Calculated properties

Crystal & Case & Method & Remark & Result \\
\hline
bare (111)-oriented palladium surface & C atom (bonded to 3 H and Si; one of 3 alike) of intact adsorbed SiMe3(NMe2), θ = 0.95 nm⁻² & r2SCAN+rVV10 & - & min. C-H bond distance 1.09 angstrom; largest bonded C–H distance 1.11 angstrom; C–Si bond length 1.86 angstrom; Δz above the uppermost heavy atom of the adsorbate-free surface 2.9 angstrom \\
am-InGaZnO₄ with a surface OH concentration of 6.9 per nm² & C atom (in C12H33N4Zr; bonded to 3 H and N; one of 4 alike) of reacted Zr(NEtMe)4 (turned into C12H33N4Zr (with H from the slab, on Ga and O)), θ = 0.43 nm⁻² & r2SCAN+rVV10 & one small patch, and a learned potential made the glass; the surface is metastable, as it has a lower form; other products may be lower & min. C-H bond distance 1.09 angstrom; largest bonded C–H distance 1.10 angstrom; C–N bond length 1.45 angstrom; Δz above the uppermost heavy atom of the adsorbate-free surface 2.6 angstrom \\
α-cristobalite SiO₂(101) with 4.9 Q³ silanols/nm² & C atom (in C8H20HfN2; bonded to 2 H, N and C; C-N 1.47 Å, C-C 1.53 Å; one of 3 alike) of the adsorbed product of the step O-Hf(NEt2)3* + H → O-Hf(NEt2)2* + HNEt2 (earlier: Hf(NEt2)4 binds at O-H and loses NEt2 as HNEt2), θ = 0.61 nm⁻² & r2SCAN+rVV10 & the product may have lower forms & min. C-H bond distance 1.09 angstrom; largest bonded C–H distance 1.10 angstrom; Δz above the uppermost heavy atom of the adsorbate-free surface 2.0 angstrom \\
Ge(100)-(2×1), with one OH and one H on each dimer, and every OH on the same side of the row & C atom (in C8H24N4Ta; bonded to 3 H and N; one of 8 alike) of the adsorbed product of the step O-H* + Ta(NMe2)5 → O-Ta(NMe2)4* + HNMe2, coverage 0.78 per nm² & r2SCAN+rVV10 & the product may have lower forms & min. C-H bond distance 1.09 angstrom; largest bonded C–H distance 1.10 angstrom; C–N bond length 1.45 angstrom; Δz above the uppermost heavy atom of the adsorbate-free surface 3.1 angstrom \\
amorphous Ta2O5 with 4.7 OH per nm² & C atom (in C8H20N2OTa; bonded to 2 H, N and C; C-N 1.46 Å, C-C 1.52 Å) of the adsorbed product of the step O-Ta(NtBu)(NEt2)2* + H2O → O-Ta(NtBu)(NEt2)(OH)* + HNEt2 (earlier: Ta(NtBu)(NEt2)3 binds at O-H and loses NEt2 as HNEt2), coverage 0.79 per nm² & r2SCAN+rVV10 & one small patch, and a learned potential made the glass; the surface is metastable, as it has a lower form; the product may have lower forms & min. C-H bond distance 1.09 angstrom; largest bonded C–H distance 1.10 angstrom; Δz above the uppermost heavy atom of the adsorbate-free surface 0.5 angstrom \\
bare (110)-oriented tantalum surface & C atom (in CH3; bonded to 3 H, and to 3 Ta of the surface) of reacted AlMe3 (split into C2H5Al (on Ta), H (on Ta) and CH3 (on Ta)), θ = 0.81 nm⁻² & r2SCAN+rVV10 & other products may be lower & min. C-H bond distance 1.11 angstrom; largest bonded C–H distance 1.12 angstrom; shortest adsorbate–surface C–Ta distance 2.37 angstrom; C-Ta bond length to surface (max) 2.48 angstrom; Δz above the uppermost heavy atom of the adsorbate-free surface 1.8 angstrom \\
surface-hydroxylated m-ZrO₂(-111) (4.5 OH_br/nm²) & C atom (in CH3AlCl; bonded to 3 H and Al) of the adsorbed product of the step O-H* + AlMe2Cl → O-AlMeCl* + CH4, θ = 0.75 nm⁻² & r2SCAN+rVV10 & the product may have lower forms & min. C-H bond distance 1.09 angstrom; largest bonded C–H distance 1.10 angstrom; C–Al bond length 1.95 angstrom; Δz above the uppermost heavy atom of the adsorbate-free surface 1.7 angstrom \\
hydroxylated α-Al2O3(0001), with 15.3 bridging OH per nm² & C atom (bonded to 2 H, C and Al; one of 3 alike) of intact adsorbed Al(iBu)3, coverage 0.73 per nm² & r2SCAN+rVV10 & - & min. C-H bond distance 1.10 angstrom; largest bonded C–H distance 1.11 angstrom; carbon–carbon bond length 1.54 angstrom; C–Al bond length 2.02 angstrom; Δz above the uppermost heavy atom of the adsorbate-free surface 2.8 angstrom \\